First-principles data

CdPbTe2 [C2/m, no. 12], -1.5% biaxial strain in the (001) plane
functional: PBE
volume: 31.2 Å³ per atom

GdRh6Si4 [P-6m2]
functional: PBE+U
volume: 14.7 Å³ per atom